DFT results

* tetragonal Ca2F6Sr (space group I4/mmm, #139): PET-MAD-S 1.6 (machine-learned potential) elastic stiffness coefficient c44 34.12 GPa
* rhombohedral ordered Mg0.4Zn0.6O (space group R3m, #160): MACE-MPA-0 (machine-learned potential) elastic stiffness coefficient c44 38.01 GPa
* BN (space group P-6m2): rev-vdW-DF2 elastic stiffness coefficient c44 6.17 GPa, Poisson's ratio (Hill) 0.221; vs observed: BN (cubic, F-43m): Poisson's ratio 0.15
* trigonal ordered In0.75Ga0.25Te0.25Se0.75 (space group P3m1, #156): MACE-MPA-0+D3(BJ) (machine-learned potential) elastic stiffness coefficient c44 7.87 GPa
* trigonal AlAs3GaIn (space group P3m1, #156): MACE-MPA-0+D3(BJ) (machine-learned potential) elastic stiffness coefficient c44 23.16 GPa, Poisson's ratio (Hill) 0.321, calculated Vickers hardness (empirical relation) 4.145 GPa, longitudinal wave velocity of the polycrystalline aggregate 4.606 km/s, polycrystalline transverse sound velocity 2.365 km/s, Debye temperature derived from elastic moduli 271.1 K
* Al5GaSb2As4 (space group P3m1): PET-OMAD-S (machine-learned potential) elastic stiffness coefficient c44 29.62 GPa, highest Gamma-point phonon wavenumber of the calculated cell 360.5 cm⁻¹
* hexagonal As2Hf3S3 (space group P-62m, #189): MACE-MPA-0 (machine-learned potential) elastic stiffness coefficient c44 14.91 GPa, Poisson's ratio (Hill) 0.334, longitudinal wave velocity of the polycrystalline aggregate 4.036 km/s, polycrystalline transverse sound velocity 2.016 km/s, Debye temperature derived from elastic moduli 247.5 K
* Zn4Se3Te (space group P3m1): PET-OMat-S (machine-learned potential) elastic stiffness coefficient c44 20.02 GPa, Poisson's ratio (Hill) 0.296
* trigonal Ge8SSe3Sn4Te8 (space group P3m1, #156): PET-MAD-S 1.6 (machine-learned potential) elastic stiffness coefficient c44 28.74 GPa, highest Gamma-point phonon wavenumber of the calculated cell 206.6 cm⁻¹, SnGe2SeTe2–SnGe2STe2 mixing energy (P3m1 endmembers as reference) -0.004 meV atom⁻¹, Poisson's ratio (Hill) 0.209, longitudinal wave velocity of the polycrystalline aggregate 3.102 km/s, polycrystalline transverse sound velocity 1.881 km/s
* cubic AgCdLi2 (space group F-43m, #216): DFT-PBEsol elastic stiffness coefficient c44 33.00 GPa, Poisson's ratio (Hill) 0.376
* trigonal Ge2Sc2Se5 (space group P-3m1, #164): DFT (LDA) elastic stiffness coefficient c44 15.59 GPa
* Co2PtAl (space group I4/mmm): PET-OMat-S (machine-learned potential) elastic stiffness coefficient c44 88.84 GPa, Poisson's ratio (Hill) 0.345, longitudinal wave velocity of the polycrystalline aggregate 4.686 km/s, polycrystalline transverse sound velocity 2.277 km/s, Debye temperature derived from elastic moduli 325.9 K